According to r2SCAN + a Boltzmann size-effect model, Pt2CuIn (space group P4/mmm, no. 123) ((110) single crystal, transport along [001], fully diffuse surface scattering (p = 0)) (remark: not checked against measurements; its bulk resistivity comes from a calculation that missed its lab check) has a resistivity of a 5 nm wide square wire at 295 K of 23.1 micro-ohm cm, a resistivity of a 10 nm wide square wire at 295 K of 14.3 micro-ohm cm and a resistivity of a 20 nm wide square wire at 295 K of 9.73 micro-ohm cm.
According to r2SCAN + a Boltzmann size-effect model, SrNi2Ge (space group P63/mmc, no. 194) ((10-10) single crystal, transport along [-12-10], fully diffuse surface scattering (p = 0)) (remark: not checked against measurements; its bulk resistivity comes from a calculation that missed its lab check) has a resistivity of a 5 nm wide square wire at 295 K of 19.1 micro-ohm cm, a resistivity of a 10 nm wide square wire at 295 K of 13.3 micro-ohm cm and a resistivity of a 20 nm wide square wire at 295 K of 10.4 micro-ohm cm.
At the r2SCAN + a Boltzmann size-effect model level, Ti3SiC2 MAX phase ((0001) single crystal, transport along [11-20], fully diffuse surface scattering (p = 0)) (remark: not checked against measurements; its bulk resistivity comes from a calculation that missed its lab check) shows a resistivity of a 5 nm wide square wire at 295 K of 44.3 micro-ohm cm, a resistivity of a 10 nm wide square wire at 295 K of 30.5 micro-ohm cm and a resistivity of a 20 nm wide square wire at 295 K of 23.6 micro-ohm cm.
At the r2SCAN + a Boltzmann size-effect model level, β-ZrSi (space group Cmcm) ((111) top surface, current along [1-10], single crystal with fully diffuse surfaces) (remark: not checked against measurements; its bulk resistivity comes from a calculation that missed its lab check) shows a resistivity of a 5 nm wide square wire at 295 K of 55.8 micro-ohm cm, a resistivity of a 10 nm wide square wire at 295 K of 35.0 micro-ohm cm and a resistivity of a 20 nm wide square wire at 295 K of 24.4 micro-ohm cm.